Simulation summary

With MS-B86bl, we obtain for S substituting for F in Cs3TeO3F3 [R3] (1 in 9) (remark: doubtful) a calculated largest energy gap near the Fermi level of 2.088 eV.